Calculated properties

formula	symmetry	system	functional	result
3C-SiC	F-43m	Zn on Si's site, 3C polytype, charge -1, spin 1/2, about C3v symmetry	r2SCAN on HSE06 geometries	total spin population on the C atoms 0.89 electrons; total spin population on the Si atoms 0.04 electrons; total spin population on the Zn atoms 0.08 electrons
C	Fd-3m	Ni_C defect, net charge +1, spin state S = 1/2, defect symmetry ~C2v	DD-PBE0 on HSE06 geometries	total spin population on the C atoms 0.70 electrons; total spin population on the Ni atoms 0.30 electrons